Simulation summary

crystal, symmetry, case, theory, remark, isotropic ²⁷Al HFCC [MHz], ²⁷Al anisotropic hyperfine constant b (A∥ = a + 2b) [MHz]
2H-AlN, -, "Hg_Al center, charge +1, spin 1, about Cs symmetry, nucleus: Al with 4 N at 1.87 to 1.89 Å, 1.89 Å from the atom with the most spin, mean of 2 alike", DFT-HSE06, the isotropic part lacks core polarization, -12.2, 0.42
α-Al2O3, R-3c, "nearest-neighbor Ca_Al–F_O pair, charge -1, spin 1/2, about C1 symmetry, nucleus: Al with 5 O at 1.83 to 2.03 Å, with the most spin", DD-PBE0 on HSE06 geometries, this charge is never the stable one; the isotropic part lacks core polarization, 768, 30.5